DFT results

| Crystal | Space group | Functional | Lowest q = 0 optical phonon frequency ν_opt (minus sign if imaginary) [cm^-1] |
|---|---|---|---|
| HCdOF | Pnma | HSE06 hybrid DFT | 44.54 |